Computed values

At the DFT (r2SCAN) level, a neutral S vacancy (V_S) in orthorhombic Cu3AsS4 (under S-rich growth conditions, 2a site at x = 0, y = 0.16, z = 0.37) shows an unrelaxed defect formation energy of 1.86 eV and a change in total magnetization of 0.0 Bohr magnetons.